{"compound": "Si dangling bond (backed by three O) with added SH near the interface of SiO2 on Si0.75Ge0.25(110) strained to Si", "system": "4.3 Å into the amorphous SiO2 from interface 2", "method": "HSE06", "remark": "one site in one model; shallow levels aren't counted; a lower structure may be missing", "thermodynamically stable charge state for all Fermi levels in the Si0.75Ge0.25 gap [e]": 0.00}